* 3C-SiC:OV⁰ at ε = (+0.8, +0.8, 0)%: our DFT code (r2SCAN) zero-phonon line energy 1.377 eV, Huang–Rhys vibronic coupling parameter S 1.86, τ_rad 23.6 ns, z component of the Stark dipole -1.62 D
* NV⁻ center in 3C-SiC with Sn at the cap site under (−2, −2, +2)% strain: VASP (PBE, k-mesh) zero-phonon line energy 1.092 eV, τ_rad 69.5 ns, z component of the Stark dipole 0.357 D
* hBN with substitutional C at the B(0,0), B(0,1), B(1,0), B(1,1), N(0,-1), N(0,0), N(1,-1) and N(1,0) sites under (−0.5, +2)% strain: our DFT code (HSE06) zero-phonon line energy 2.017 eV, τ_rad 4.52 ns, Stark-effect dipole moment change 4.55 D, triplet energy ET 1.52 eV